r²SCAN+U run on cerium plutonium chloride (CePuCl6) (P-6) finished: electron mass parallel to the c-axis = 5.7 m_0